First-principles data

Within r2SCAN, Cd3Hg2Se2Te3 (Cm) is found to have a calculated largest energy gap near the Fermi level of 0.300 eV and a calculated E_LUMO − E_HOMO of 0.300 eV.

Within HSE06, the point defect Cr_V in monoclinic V₂CdCl₆ (C2/m, #12) (1 in every 6 substituted) (remark: not the ground state) is found to have a calculated E_LUMO − E_HOMO of 2.732 eV, a total spin moment m_s of the cell of 19 μ_B and a maximum site-projected spin moment of 3.630 μ_B.

Within LDA, tetragonal PbClI(100) (P4/nmm, #129) (t_film = 14.2 Å) (remark: doubtful: it includes the strain energy of another functional's geometry) is found to have a γ_surf of 0.4 J/m².

Within vdW-DF-cx, Cu2GeSeTe2 (Cm) is found to have a DOS within ~0.4 eV of E_F of 0.289 states/eV per atom.

Within r2SCAN, Nb substituting for Zr in ScZrBi (I4/mmm) (1 in 10) is found to have a DOS within ~0.4 eV of E_F of 0.906 states/eV per atom.

Within HSE06, the (10-10) surface of Sc3O (R-3c) (6.4 Å film) is found to have an electron work function of 3.1 eV.

A sheet of Zr3VTe8 (R-3m) (2 layers) was studied in LDA, where its DOS within ~0.2 eV of E_F equals 0.521 states/eV per atom, its spin polarisation of the electronic states near the Fermi level equals 59.15 % and its maximum site-projected spin moment equals 1.685 μ_B.

Within HSE06, tetragonal BaAgGa₃(100) (I4mm, #107) (t_film = 4.5 Å) is found to have an electron work function of 3.5 eV.

Within PBEsol, InSb3Se6 (P21/m) (remark: without LO-TO splitting) is found to have a maximum zone-center phonon frequency (no LO-TO splitting) of 207 1/cm.

monoclinic TaSiC₂ (Cm, #8) was studied in HSEsol, where its DOS within ~0.2 eV of E_F equals 0.263 states/eV per atom.

monoclinic La₆P₅S(010) (C2/m, #12) (t_film = 6.3 Å) was studied in HSE06, where its DOS within ~0.2 eV of E_F equals 0.300 states/eV per atom.

Within r2SCAN, Sc8Nb12Ge11As (Imm2) is found to have a DOS within ~0.4 eV of E_F of 0.498 states/eV per atom.